Calculated properties

We ran GGA-PBEsol on HfAu2In [Fm-3m] and found that its lattice constant a is 6.686 Å, its density is 15.28 g/cm³ and its mean distance to the nearest neighbour is 2.895 Å. Measurements on it find a = 6.514 Å (Cu2AlMn type, major phase of a two-phase alloy; Heusler ordering not confirmed, X-ray powder diffraction).

We ran GGA-PBEsol on D022 Al3Nb and found that its lattice constant a is 3.823 Å, its lattice constant c is 8.566 Å, its density is 4.611 g/cm³, its mean distance to the nearest neighbour is 2.703 Å and its mean distance from Nb to its 12 nearest neighbours is 2.815 Å. Experimentally, it has a = 3.848, c = 8.615 Å (tetragonal). Experimentally, Al3Nb (DO22, I4/mmm) has a density of 4.5 g/cm³ (approximate).